[mBJ] hexagonal diamond Si (space group P63/mmc): direction-averaged hole mass m_h (harmonic mean) = 0.307 m_0; vs experiment: Si (phase not stated): hole mass 0.16 m_e (lowest hole mass)
[optB88-vdW] Ba2ScBiTi2O9 (space group Cmmm) (remark: doubtful): direction-averaged hole mass m_h (harmonic mean) = 1.338 m_0
[SCAN] ZnTlN3O6 (space group R3), on the lattice of CdTlN3O6 (remark: doubtful): direction-averaged hole mass m_h (harmonic mean) = 1.650 m_0
[rSCAN] Al5GaP4Sb2 (space group Cm): direction-averaged hole mass m_h (harmonic mean) = 0.315 m_0
[HSE06] wolframite-type MgWO4 (space group P2/c), -1.5% uniaxial strain along [010] (remark: doubtful): direction-averaged hole mass m_h (harmonic mean) = 2.249 m_0
[LDA] CH4N2Se (space group P21212), under 1 GPa (remark: doubtful): direction-averaged hole mass m_h (harmonic mean) = 1.092 m_0
[r2SCAN] Ti2Si3C5 (space group I-4m2): direction-averaged hole mass m_h (harmonic mean) = 0.671 m_0
[LAK] TaCsSb2O8 (space group C2/m) (remark: doubtful): direction-averaged hole mass m_h (harmonic mean) = 2.564 m_0
[r2SCAN+D3(BJ)] CHF3 (space group P63), under 3 GPa (remark: doubtful): direction-averaged hole mass m_h (harmonic mean) = 7.758 m_0
[vdW-DF2] chalcopyrite CdSiAs2 (space group I-42d), biaxially strained by -0.75% in the (100) plane: direction-averaged hole mass m_h (harmonic mean) = 0.090 m_0
[r2SCAN] ZnHg2MgTe4 (space group R3m): direction-averaged hole mass m_h (harmonic mean) = 0.122 m_0
[rev-vdW-DF2] rhombohedral S: direction-averaged hole mass m_h (harmonic mean) = 2.178 m_0